DFT results

r2SCAN gives La4RhIn in C2/c a density of states within about 0.4 eV of the Fermi energy of 0.951 states/eV per atom. SCAN+rVV10 predicts that Fe3Al in Fm-3m has a density of states within about 0.4 eV of the Fermi energy of 0.802 states/eV per atom, a degree of spin polarisation around EF of -55.30 % and a maximum local spin moment of 2.578 Bohr magnetons. Experimentally, it has an ordered moment of 2.14 μB (D03, for Fe, the other Fe site, not Fe1). vdW-DF2 predicts that Y2Pt3PdCd2 in #8 has a density of states within about 0.4 eV of the Fermi energy of 0.396 states/eV per atom. OFR2 predicts that Ta2V3Ni in #166 has a density of states within about 0.4 eV of the Fermi energy of 1.135 states/eV per atom. PBEsol gives SnSi3Ge2C2 in #6 (remark: doubtful) a density of states within about 0.4 eV of the Fermi energy of 0.298 states/eV per atom. r2SCAN gives I_Te (site 1 of 2) in Sc8SiAs3Te4 in #166 (on 1 of 8 sublattice sites) a density of states within about 0.4 eV of the Fermi energy of 0.434 states/eV per atom. r2SCAN predicts that Ti2Ir3Pt3 in #47 has a density of states within about 0.4 eV of the Fermi energy of 0.453 states/eV per atom. optB88-vdW predicts that Fe_Co in C15 TiCo2 (on 1 of 16 sublattice sites) has a density of states within about 0.4 eV of the Fermi energy of 1.397 states/eV per atom, a degree of spin polarisation around EF of -1.83 % and a maximum local spin moment of 0.559 Bohr magnetons. HSE06 predicts that neutral Vac_Al (next to 2 Al, 4 As and 2 Sb) in Al2AsSb in #8 (supercell size: 32 atoms) has a density of states within about 0.4 eV of the Fermi energy of 0.298 states/eV per atom. HSE06 gives neutral Vac_C (site 1 of 4) in Hf6TiC7 in #166 (supercell size: 42 atoms) a density of states within about 0.4 eV of the Fermi energy of 0.116 states/eV per atom. r2SCAN+SOC predicts that neutral C_i in Ti5Te8 in #12 (supercell size: 26 atoms) has a density of states within about 0.4 eV of the Fermi energy of 0.670 states/eV per atom. r2SCAN+SOC predicts that V4MoPt5 in #123 has a density of states within about 0.4 eV of the Fermi energy of 0.744 states/eV per atom. vdW-DF-cx gives D019 Ni3In a density of states within about 0.4 eV of the Fermi energy of 1.214 states/eV per atom, a degree of spin polarisation around EF of -16.43 % and a maximum local spin moment of 0.149 Bohr magnetons. PBEsol predicts that Ni_Ga in MAX-phase Ti2GaN (on 1 of 8 sublattice sites) has a density of states within about 0.4 eV of the Fermi energy of 0.448 states/eV per atom. r2SCAN predicts that Ge substituting for Al (next to 6 Al, 2 Pt and 6 Rh) in Rh5PtAl6 in C2/m (1 in 18) has a density of states within about 0.4 eV of the Fermi energy of 0.301 states/eV per atom. r2SCAN predicts that ZrReS4 in C2/m has a density of states within about 0.4 eV of the Fermi energy of 0.398 states/eV per atom. SOGGA11 gives neutral Vac_Ni in MgRh2NiN in #123 (supercell size: 30 atoms) a density of states within about 0.4 eV of the Fermi energy of 0.732 states/eV per atom. rVV10 gives neutral Cu_i in VPt2Se4Te2 in #12 (supercell size: 27 atoms) a density of states within about 0.4 eV of the Fermi energy of 0.487 states/eV per atom, a degree of spin polarisation around EF of 40.66 %, a total spin magnetic moment of the cell of 4.918 Bohr magnetons and a maximum local spin moment of 1.547 Bohr magnetons. PBEsol predicts that P_Te (site 4 of 5) in Ti3Te5 in #2 (on 1 of 20 sublattice sites) has a density of states within about 0.4 eV of the Fermi energy of 0.633 states/eV per atom. r2SCAN+rVV10 gives BaScP in #129 a density of states within about 0.4 eV of the Fermi energy of 0.856 states/eV per atom. HSE06 predicts that Ir_Pt in Ca2PtSi in #160 (on 1 of 7 sublattice sites) has a density of states within about 0.4 eV of the Fermi energy of 0.526 states/eV per atom. r2SCAN gives neutral Al_Ca in Ca2Ag3Ga4Al in #115 (supercell size: 30 atoms) a density of states within about 0.4 eV of the Fermi energy of 0.383 states/eV per atom. r2SCAN gives Na_Hf (8-fold site) in Hf5Si3 in #162 (on 1 of 30 sublattice sites) a density of states within about 0.4 eV of the Fermi energy of 0.471 states/eV per atom. LDA predicts that Ge_As in YFe4As2 in #136 (on 1 of 8 sublattice sites) has a density of states within about 0.4 eV of the Fermi energy of 1.196 states/eV per atom, a degree of spin polarisation around EF of -24.88 % and a maximum local spin moment of 1.817 Bohr magnetons. PBEsol predicts that Mn6Co2Al7Ge in #107 (mid pair) has a density of states within about 0.4 eV of the Fermi energy of 0.545 states/eV per atom, a degree of spin polarisation around EF of -32.22 %, a total spin magnetic moment of the cell of 26.27 Bohr magnetons and a maximum local spin moment of 2.261 Bohr magnetons. WC predicts that TaW3Mo2 in P4/mmm has a density of states within about 0.4 eV of the Fermi energy of 0.462 states/eV per atom. HSE06+D3(BJ) predicts that neutral Vac_Br in Ag2RhBr6 in #162 (supercell size: 27 atoms) has a density of states within about 0.4 eV of the Fermi energy of 0.584 states/eV per atom. LAK predicts that neutral Vac_Ca in Ca2Pd3Au in #166 (supercell size: 24 atoms) has a density of states within about 0.4 eV of the Fermi energy of 0.397 states/eV per atom. vdW-DF3-opt2 gives Y_La in La2Cu2O5 in #55 (on 1 of 8 sublattice sites) a density of states within about 0.4 eV of the Fermi energy of 0.247 states/eV per atom. r2SCAN predicts that a neutral Pd-on-Ge antisite in PdGeTe in P213 (24-atom cell) has a density of states within about 0.4 eV of the Fermi energy of 0.354 states/eV per atom. PBEsol predicts that Hg_Au in Y6AuAg5 in #10 (on 1 of 4 sublattice sites) has a density of states within about 0.4 eV of the Fermi energy of 0.778 states/eV per atom. r2SCAN+D3(BJ) gives Hf3TiSe5Te3 in #156 a density of states within about 0.4 eV of the Fermi energy of 0.256 states/eV per atom.